Simulation summary

Calculations on cubic LaCr₇O₁₂ (Im-3) with DFT-r2SCAN yield a B0 of 223 GPa.
Calculations on ScHf2N2 (Immm) with DFT-r2SCAN yield a B0 of 178 GPa.
With DFT-r2SCAN, we obtain for rocksalt yttrium monosulphide (Fm-3m) a B0 of 100 GPa. Experiment gives it a bulk modulus of 93 GPa.
With DFT-r2SCAN, we obtain for monoclinic MnHg₂In₄Sn₂ (P2/m) a B0 of 46 GPa.
Calculations on rhombohedral NaPaO₃ (R-3c) with r2SCAN+rVV10 yield a B0 of 113 GPa.
Calculations on natrotantite (Na₂Ta₄O₁₁) (non-spin-polarized) with r2SCAN+U yield a B0 of 166 GPa.
Calculations on MnNb2O6 (Pbcn) with r2SCAN+U yield a B0 of 147 GPa.
With DFT-r2SCAN, we obtain for orthorhombic GdFeNi₂Cu₂ (Cmmm) a B0 of 137 GPa.
Calculations on W2ReC3 (P-62c) with DFT-PBEsol yield a B0 of 423 GPa.
Calculations on monoclinic Se₂S (C2) with DFT-r2SCAN yield a B0 of 13 GPa.
With r2SCAN+rVV10, we obtain for V2O5 (P4) a B0 of 39 GPa. Experimentally, V2O5 (Pmmn) has a bulk modulus of 50 GPa.
Calculations on BeZn2SnP2Te2 (P-4m2) with r2SCAN+rVV10 yield a B0 of 66 GPa.
Calculations on cubic Mg₆CoO₈ (Fm-3m) with r2SCAN+U yield a B0 of 154 GPa.
With r2SCAN+U, we obtain for NiVO3 (P-1) a B0 of 198 GPa.
Calculations on orthorhombic BPH₄ (Pmma) with r2SCAN+rVV10 yield a B0 of 19 GPa.
Calculations on monoclinic RhIrSb₆ (C2/m) with DFT-r2SCAN yield a B0 of 102 GPa.